When solid Fe(C8H7F3NOS)2(OtBu) (C8H7F3NOS has SMILES Cc1nc(C=C([O-])C(F)(F)F)sc1C) (molecular crystal, space group P-1, 2 formula units per primitive cell) is calculated with rev-vdW-DF2, the average iron–oxygen bond length is 1.911 Å, the average iron–nitrogen bond length is 2.199 Å, the shortest F···H contact between neighbouring molecules is 2.26 Å, the shortest S···H contact between neighbouring molecules is 2.82 Å, the shortest C···H contact between neighbouring molecules is 2.73 Å and the shortest Fe···S contact between neighbouring molecules is 4.01 Å.